compound & symmetry & case & theory & result \\
\hline
SrCuTeO6 & P-31c & - & r²SCAN & density 5.101 g/cm³; mean distance to the nearest neighbour 1.990 Å; lattice constant a 5.102 Å; lattice constant c 10.82 Å \\
Fe2Co3Al & P-3m1 & - & PBEsol & density 7.880 g/cm³; mean distance to the nearest neighbour 2.416 Å; lattice constant a 3.970 Å; lattice constant c 9.740 Å; mean distance from the Al site to its 8 nearest neighbours 2.441 Å \\
NaAu$_3$ZrSe$_2$S$_2$ & Cmm2, no. 35 & - & r²SCAN & density 6.736 g/cm³; mean distance to the nearest neighbour 2.535 Å; lattice constant b 8.824 Å; lattice constant c 6.109 Å; mean distance from the Au site to its 4 nearest neighbours 2.607 Å \\
zinc-blende SiGe & - & -3.6% uniaxial strain parallel to [001] & HSE06 & density 3.975 g/cm³; mean distance to the nearest neighbour 2.392 Å; shortest distance from Si to its first shell of neighbours 2.392 Å; longest distance from Si to its first shell of neighbours 2.392 Å; mean transverse strain 1.019 % \\
Mg2CdZnS4 & P3m1 & P3m1 order with 10% unlike pairs & HSE06 & density 3.250 g/cm³; mean distance to the nearest neighbour 2.427 Å; lattice constant a 4.001 Å; lattice constant c 26.14 Å \\
vanadium nickel silicide (VNi$_2$Si$_3$) & Fmmm, no. 69 & - & r²SCAN & density 5.251 g/cm³; mean distance to the nearest neighbour 2.336 Å; lattice constant a 7.550 Å; lattice constant b 7.777 Å; lattice constant c 10.88 Å \\
Sc$_2$GeO$_4$ & Fd$\bar{3}$m, no. 227 & - & r²SCAN & density 4.080 g/cm³; mean distance to the nearest neighbour 2.141 Å; lattice constant a 9.035 Å; mean distance from the O site to its 4 nearest neighbours 2.147 Å \\
ZrSi$_6$CGe$_6$ & R3m, no. 160 & - & r²SCAN & density 4.157 g/cm³; mean distance to the nearest neighbour 2.301 Å; lattice constant a 3.813 Å; lattice constant c 67.35 Å; mean distance from the Zr site to its first shell of neighbours 2.059 Å \\
Al$_8$P$_5$As$_3$ & Pm, no. 6 & - & HSE06 & density 2.890 g/cm³; mean distance to the nearest neighbour 2.386 Å; lattice constant a 7.856 Å; lattice constant b 3.927 Å; lattice constant c 11.77 Å; β of the conventional cell 109.5 ° \\
tantalum cobalt silicide (TaCoSi) & R$\bar{3}$m, no. 166 & - & r²SCAN & density 9.841 g/cm³; mean distance to the nearest neighbour 2.404 Å; lattice constant a 3.852 Å; lattice constant c 21.11 Å; mean distance from the Ta site to its 10 nearest neighbours 2.729 Å \\
Ba2TiPbO6 & P4/mmm & - & r²SCAN & density 7.267 g/cm³; mean distance to the nearest neighbour 2.186 Å; lattice constant a 4.158 Å; lattice constant c 8.271 Å; mean distance from the Pb site to its 6 nearest neighbours 2.124 Å \\
barium lanthanum iron oxide (BaLaFe$_4$O$_7$) & I$\bar{4}$, no. 82 & - & r²SCAN & density 5.424 g/cm³; mean distance to the nearest neighbour 2.039 Å; lattice constant a 6.321 Å; lattice constant c 9.372 Å; mean distance from the La site to its 6 nearest neighbours 2.383 Å \\